Simulation summary

Crystal	Symmetry	Case	Functional	Result
MoTa5	Cmmm	at 16 GPa	r2SCAN	length of lattice vector a 4.549 angstrom; cell parameter along the b axis 13.64 angstrom; lattice parameter c 3.194 angstrom; density 16.77 g cm⁻³; mean distance to the closest neighbouring atom 2.746 angstrom; distance from molybdenum to the closest atom in its first coordination shell 2.711 angstrom
Ta3Nb4C2N5	R3m	at 8 GPa	r2SCAN	length of lattice vector a 3.115 angstrom; lattice parameter c 53.28 angstrom; density 11.22 g cm⁻³; mean distance to the closest neighbouring atom 2.172 angstrom; distance from niobium to the closest atom in its first coordination shell 2.162 angstrom; longest Nb bond length in the first coordination shell 2.309 angstrom